With r²SCAN, we obtain for a Ga atom (bonded to 4 O; 3.97 Å from the defect) at an O vacancy with one H 2.4 Å away (charge -1; as H on metal; the missing O was bonded to 1 In and 2 Ga; the metals nearest to the vacant site are Ga at 1.3 Å, In at 1.9 Å, Ga at 2.2 Å, Ga at 3.6 Å and In at 3.6 Å) in a-In-Ga-O (cation ratio In:Ga = 1:1) (remark: not checked against measurements; a learned potential made the glass; metals trap two of the electrons, and in HSE06 such forms are almost never as stable as charge +1; without the cell's charged background, about 0.2 eV higher per unit of positive charge; with the core hole its sign may differ) an initial-state gallium 1s core-electron binding energy minus its mean value in the film without defects of 0.05 eV and an initial-state Ga 1s core-level binding energy shift relative to the same atom in the defect-free structure of -0.19 eV.